orthorhombic Cr2BaO4 (Pmmn), temperature: 300, mass of: Ba, mass: 40.0
functional: Boltzmann equation in the hybrid HSE06, with Ba's mass set to 40
remark: without scattering by spins
lattice thermal conductivity along the b axis at room temperature from the Boltzmann transport equation in HSE06 with the atomic mass of one element changed: 8.73 W/m-K
κ_lat,c (300 K, BTE, HSE06, mass substitution on one element): 23.44 W/m-K